Task: estimate the HSE06 result for Mg-site Cr (site 1 of 2) in beta-MgMoO₄ (1 in 4).
Answer: computed electronic gap between occupied and empty levels 1.956 eV, net μ_spin per cell 4 Bohr magnetons and maximum site-projected spin moment 3.299 Bohr magnetons

Task: estimate the vdW-DF3-opt1 result for Sb-site Te (next to 4 Ga) in tetragonal InGa₄As₂Sb₃ (I4̄m2) (1 in 15).
Answer: computed electronic gap between occupied and empty levels 0.000 eV

Q: What does r²SCAN give for Ti substituting for Zr in ZrPdGe (Pnma) (25% Ti)?
A: The computed electronic gap between occupied and empty levels is 0.000 eV.

Q: What does HSE06 give for Sb substituting for Si in Gd2Si2O7 (C2/m) (1 in 6)?
A: The computed electronic gap between occupied and empty levels is 1.929 eV, the net μ_spin per cell is 43 Bohr magnetons and the maximum site-projected spin moment is 6.935 Bohr magnetons.